| compound | system | functional | remark | result |
|---|---|---|---|---|
| a free-standing (001) film of 6 cation layers cut from tetragonal (P42/nmc) ZrO2 | indexed on a 3.6 × 3.6 × 5.2 Å cell, with 2 × (O replaced by 2 F) on each face per 26 Å² cell | r²SCAN+rVV10 | not checked against measurements; it may have no barrier to the lower form; only metastable | mean nearest-neighbor cation–anion distance in cation layer 1 from the face with higher E_vac 2.091 Å; mean nearest-neighbor cation–anion distance in cation layer 2 from the face with higher E_vac 2.174 Å; mean nearest-neighbor cation–anion distance in cation layer 3 from the face with higher E_vac 2.161 Å; mean nearest-neighbor cation–anion distance in cation layer 4 from the face with higher E_vac 2.178 Å; mean nearest-neighbor cation–anion distance in cation layer 5 from the face with higher E_vac 2.162 Å; mean nearest-neighbor cation–anion distance in cation layer 6 from the face with higher E_vac 2.091 Å |
| m-Hf0.5Zr0.5O2 (111) slab in vacuum (P21/c, 5 cation layers) | Hf and Zr in alternate planes, 2×1 cell, bare | r²SCAN+rVV10 | not checked against measurements | bond length averaged over cation layer 1 as counted from each of the two surfaces 2.107 Å; bond length averaged over cation layer 2 as counted from each of the two surfaces 2.130 Å; bond length averaged over cation layer 3 as counted from each of the two surfaces 2.131 Å |